Simulation summary

a shorted capacitor of wurtzite AlN (0001) between VN(001) electrodes, 8 cation planes thick, rock-salt VN strained to fit the film, abrupt single-domain model by r²SCAN+rVV10 (remark: not checked against measurements; the electrode is strained by up to 7.3%; an electrode reconstructed; sensitive to spin) => dielectric displacement at the film centre 135.7 μC/cm2
a shorted capacitor of tetragonal (P4mm) PbZr0.5Ti0.5O3 (001) between RuO2-ended SrRuO3(001) electrodes, 17 cation planes thick, ending in PbO, ordered alloy, cubic perovskite SrRuO3 strained to fit the film, abrupt single-domain model by r²SCAN+rVV10 (remark: not checked against measurements; sensitive to spin) => dielectric displacement at the film centre 74.4 μC/cm2
a shorted capacitor of wurtzite AlN (0001) between SrO-ended SrVO3(001) electrodes, 8 cation planes thick, cubic perovskite SrVO3 strained to fit the film, single domain by r²SCAN+rVV10 (remark: not checked against measurements; an electrode reconstructed; an interface reacted; sensitive to spin; a band edge is near the Fermi level in r2SCAN+rVV10, so carriers may spill into the film) => dielectric displacement at the film centre 108.6 μC/cm2
a shorted capacitor of tetragonal (P4mm) BaTiO3 (001) between RuO2-ended SrRuO3(001) electrodes, 17 cation planes thick, ending in BaO, cubic perovskite SrRuO3 strained to fit the film, abrupt single-domain model by r²SCAN+rVV10 (remark: not checked against measurements; sensitive to spin) => dielectric displacement at the film centre 20.0 μC/cm2
tetragonal P4mm PbTiO3(001) slab between two VN(001) contacts held at the same potential, 17 cation planes thick, ending in TiO2, rock-salt VN strained to fit the film, abrupt single-domain model by r²SCAN+rVV10 (remark: not checked against measurements; the electrode is strained by up to 5.3%; sensitive to the k-mesh; carriers spilled into the film in r2SCAN+rVV10, so barriers and fields reflect a pinned band edge, not the interface) => dielectric displacement at the film centre 77.9 μC/cm2
short-circuited Au(001)/BaTiO3(001)/Au(001) capacitor with a tetragonal P4mm film, 17 cation planes thick, ending in TiO2, fcc Au strained to fit the film, abrupt single-domain model by r²SCAN+rVV10 (remark: not checked against measurements; sensitive to the k-mesh; carriers spilled into the film in r2SCAN+rVV10, so barriers and fields reflect a pinned band edge, not the interface) => dielectric displacement at the film centre 19.7 μC/cm2